DFT results

| crystal | space group | functional | remark | alloy formation enthalpy from the R-3m parent compounds CuGaO2 and InGaO2 [meV per atom] |
|---|---|---|---|---|
| indium copper gallium oxide (InCu2Ga3O6) | No. 12 | MACE-MPA-0 (machine-learned potential) | doubtful: the cell and its end members may not have kept one structure | 64.56 |